1. HgGeSe2, freestanding sheet: GLLB-SC calculated lowest direct bandgap 0.570 eV
2. vacancy-ordered double perovskite cesium hexachloropalladate(IV): DFT (PBE) calculated lowest direct bandgap 1.461 eV
3. Zr2SrBaO6 [Amm2, no. 38]: HSEsol calculated lowest direct bandgap 5.103 eV
4. Mg6SeTe5 [Cmmm, no. 65], biaxially strained by +2.4% in the (001) plane: SCAN calculated lowest direct bandgap 0.876 eV
5. bronze-phase titanium dioxide: PBE0 calculated lowest direct bandgap 5.215 eV [observed: TiO2 (anatase, I41/amd): smallest direct gap = 3.5 eV]
6. BiAgO2 [P4mm, no. 99]: HSE06@PBE calculated lowest direct bandgap 1.631 eV
7. SnPtS2Se2 [P3m1]: PBE+D3(BJ) (remark: doubtful: the gap is so narrow that the bands may be crossed or inverted) calculated lowest direct bandgap 0.997 eV
8. MoW2Si6 [C222, no. 21]: HSE03 calculated lowest direct bandgap 0.865 eV